DFT results

We ran GGA-PBEsol on NbGeAs in P4/nmm and found that its bulk elastic modulus is 154 GPa.
We ran HSEsol on LaSc7In8Se16 in C2/m and found that its calculated E_g is 0.5 eV.